| crystal | case | theory | remark | result |
|---|---|---|---|---|
| α-cristobalite SiO2(101) with 4.9 single silanols per nm² | reaction O-WCl5* + H2O → O-WCl4(OH)* + HCl (co-reactant's ligand exchange; following O-H* + WCl6 → O-WCl5* + HCl; the grafted W is bonded to one O of the surface), 1.63 nm² cell | transition-state theory on HSE06-D3(BJ)//r2SCAN+rVV10 | r2SCAN+rVV10 missed its lab check on barriers | log10 of the first-order rate constant in s⁻¹ for barrier crossing from the adsorbed state at 300 °C 0.9; log10 of the first-order rate constant in s⁻¹ for barrier crossing from the adsorbed state at 400 °C 2.6 |
| otherwise clean Si0.5Ge0.5(001)-2×1, strained to the lattice of Si (−2.0%) | reaction SiHCl* → SiH* + Cl* (decomposition of an adsorbed fragment; the group's Cl moves to a surface Si atom that is two bonds from its site) bridging the two atoms of one dimer (Si and Si), 2.36 nm² cell | transition-state theory on HSE06-D3(BJ)//r2SCAN+rVV10 | r2SCAN+rVV10 missed its lab check on barriers; may be too high, as neighbouring dimers tilt alike at a saddle; one random arrangement of the alloy | log10 k (k in s⁻¹) at 400 °C 7.0; log10 k (k in s⁻¹) at 600 °C 8.3; log10 k (k in s⁻¹) at 800 °C 9.1; log10 k (k in s⁻¹) at 1000 °C 9.7 |
| otherwise clean Ge(001)-2×1 | reaction GeCl3* → GeCl2* + Cl* (decomposition of an adsorbed fragment; the group's Cl moves to a surface Ge atom that is two bonds from its site, and its Ge atom bonds to a surface Ge atom that is two bonds from its site) at the two atoms of one dimer (Ge-GeCl3 and Ge-Cl), 2.56 nm² cell | transition-state theory on r2SCAN+rVV10 | this method missed its lab check on barriers; a higher saddle may lie on the way; a state with two lone dangling bonds may have a lower, spin-polarized form; other bonds change too | log10 k (k in s⁻¹) at 300 °C 5.7; log10 k (k in s⁻¹) at 400 °C 6.8; log10 k (k in s⁻¹) at 500 °C 7.7 |
| β-Si3N4(0001) surface with 6.0 NH2/nm² and 6.0 NH/nm² | reaction N-Zr(NH2)2(NMe2)* + NH3 → N-Zr(NH2)3* + HNMe2 (co-reactant's ligand exchange; following N-H* + Zr(NMe2)4 → N-Zr(NMe2)3* + HNMe2 and then N-Zr(NMe2)3* + NH3 → N-Zr(NH2)(NMe2)2* + HNMe2 and then N-Zr(NH2)(NMe2)2* + NH3 → N-Zr(NH2)2(NMe2)* + HNMe2; the grafted Zr is bonded to one N, one NH and one NH2 of the surface), 1.50 nm² cell | transition-state theory on r2SCAN+rVV10 | this method missed its lab check on barriers; the products lie above the transition state | log10 of the first-order rate constant in s⁻¹ for barrier crossing from the adsorbed state at 300 °C 6.6; log10 of the first-order rate constant in s⁻¹ for barrier crossing from the adsorbed state at 400 °C 7.5 |